DFT results

With r²SCAN, we obtain for Ba4SbBiO in I4mm a conduction-band effective mass of 0.23 m_e.
Calculations on Cs2Sr2PBi in P4mm with LDA (VWN) yield a conduction-band effective mass of 0.17 m_e.
Calculations on CdN6 in C2 with r²SCAN yield a conduction-band effective mass of 0.79 m_e.
With r²SCAN, we obtain for CsScS2 in P-3m1 a conduction-band effective mass of 0.59 m_e.
With r²SCAN, we obtain for RbSiH2 in C2 a conduction-band effective mass of 0.49 m_e.
Calculations on In3Al2P2As3 in R3m with optB88-vdW yield a conduction-band effective mass of 0.03 m_e.
With mTASK, we obtain for K4SeTe in P4/mmm a conduction-band effective mass of 0.67 m_e.
With LDA, we obtain for YCN2F in Cmcm a conduction-band effective mass of 0.52 m_e.
Calculations on Cd3ZnS2Te2 in R3m with rMS-RPBEl yield a conduction-band effective mass of 0.11 m_e.
With WC, we obtain for In2TeS5 in P1 (remark: doubtful) a conduction-band effective mass of 0.98 m_e.
With AM05, we obtain for MgBeZn4Se2Te4 in Cm a conduction-band effective mass of 0.13 m_e.
Calculations on Mg2PbSnSe4 in P2/m with GGA-PBEsol (remark: doubtful) yield a conduction-band effective mass of 0.23 m_e.
With r²SCAN, we obtain for Ba2GeO4 in Fddd a conduction-band effective mass of 0.40 m_e.
With vdW-DF3-opt2, we obtain for RbTlHfF6 in P312 a conduction-band effective mass of 1.26 m_e.
With LDA, we obtain for ZrAuGa in F-43m a conduction-band effective mass of 0.37 m_e.
With GGA-PBEsol, we obtain for Ba2ZrSnO6 in P4/mmm a conduction-band effective mass of 0.31 m_e.